[LDA (VWN)] HoSCl [No. 59], at 2 GPa: maximum atom-resolved spin moment = 3.755 Bohr magnetons
[LDA] Ca2MnO3 [Immm]: maximum atom-resolved spin moment = 4.280 Bohr magnetons
[AM05+U] Sr2Fe2OSe2F2 [I4/mmm], spins ferromagnetic: maximum atom-resolved spin moment = 3.649 Bohr magnetons
[PBEsol+U] Na2US3 [C2/m]: maximum atom-resolved spin moment = 2.186 Bohr magnetons
[HSE06+D3(BJ)] MnPtO4 [C2/m]: maximum atom-resolved spin moment = 3.122 Bohr magnetons
[PBEsol0] Tl3ErV2O8 [P-3m1]: maximum atom-resolved spin moment = 2.968 Bohr magnetons
[PBEsol+SOC] Mg2VO3 [Immm]: maximum atom-resolved spin moment = 2.324 Bohr magnetons, magnitude of the largest atomic orbital magnetic moment = 0.031 Bohr magnetons
[OFR2] Cs2ReF6 (cesium hexafluororhenate(IV)) [No. 164], +1.5% biaxial strain in the (0001) plane, other dimensions held: maximum atom-resolved spin moment = 2.509 Bohr magnetons